Crystal & Symmetry & Case & Method & Result \\
\hline
Ba$_{2}$AuO$_{2}$Cl & R-3m, No. 166 & iodine atom occupying a chlorine lattice site, 1 of 7 replaced & DFT (r2SCAN) & a-axis length 4.325 Å; cell parameter along the c axis 29.39 Å; average distance from the dopant site to its 12 nearest neighbors 3.667 Å; lattice volume change on a per-atom basis 1.702 % \\
Mg$_{8}$AuAl$_{2}$ & Immm, No. 71 & - & DFT (r2SCAN) & a-axis length 4.805 Å; unit-cell edge length b 6.578 Å; cell parameter along the c axis 14.29 Å \\
diiron silicide & P-3m1, No. 164 & aluminum atom occupying an iron lattice site (next to 3 Fe and 5 Si), 1 of 24 replaced & DFT (PBEsol) & a-axis length 3.896 Å; cell parameter along the c axis 4.813 Å; average distance from the dopant site to its 8 nearest neighbors 2.475 Å; lattice volume change on a per-atom basis 1.432 % \\
ordered Hf$_{0.25}$Zr$_{0.25}$Ti$_{0.5}$Si$_{2}$ & Pmm2, No. 25 & scandium atom occupying a zirconium lattice site, 1 of 4 replaced & DFT (r2SCAN) & a-axis length 3.601 Å; unit-cell edge length b 3.611 Å; cell parameter along the c axis 14.13 Å; average distance from the dopant site to its 10 nearest neighbors 2.784 Å; lattice volume change on a per-atom basis 0.013 % \\